Simulation summary

umangite (Cu3Se2), +6.75% shear strain between [001] and [110] by DFT (PBEsol) → mean nearest-neighbour distance 2.408 Å, shortest center-to-vertex distance in the Se coordination polyhedron 2.381 Å, maximum first-shell bond length around selenium 2.537 Å
LuO8Ta2Y in C2, #5, on the lattice of LaYTa2O8 by DFT (PBE) → mean nearest-neighbour distance 1.985 Å, average Lu-site bond length (8 nearest neighbors) 2.424 Å
Ru3IrO8 in Cmmm, +2% biaxial strain in the (010) plane, other dimensions held by r2SCAN meta-GGA → mean nearest-neighbour distance 1.968 Å, shortest center-to-vertex distance in the O coordination polyhedron 1.946 Å
ordered VS1.5Se0.5, atomically thin sheet, +1% biaxial strain in its plane by r2SCAN meta-GGA → mean nearest-neighbour distance 2.389 Å, thickness between the outermost atoms 3.109 Å, shortest center-to-vertex distance in the V coordination polyhedron 2.362 Å, maximum first-shell bond length around vanadium 2.509 Å